## Ni substituting for Ir at the Σ3 (112)[1-10] symmetric tilt grain boundary in IrAl with the CsCl structure, most stable site, solute coverage of 1 atom per 0.88 nm²
r2SCAN results
minimum Ni-Al distance from the solute: 2.41 angstrom
minimum Ni-Ir distance from the solute: 2.75 angstrom
net atomic charge of the Ni solute (Bader): -1.02 e
Hirshfeld-projected local moment on the Ni impurity atom: 0.00 μB
Voronoi cell volume of the Ni solute: 13.2 Å3

## Σ5 (310)[001] symmetric tilt coincidence-site-lattice boundary in CsCl-type RhAl with Ni occupying the Rh site, most stable site, solute coverage of 1 atom per 0.84 nm²
r2SCAN results
minimum Ni-Al distance from the solute: 2.43 angstrom
minimum Ni-Rh distance from the solute: 2.53 angstrom
net atomic charge of the Ni solute (Bader): -1.09 e
Hirshfeld-projected local moment on the Ni impurity atom: 0.00 μB
Voronoi cell volume of the Ni solute: 13.7 Å3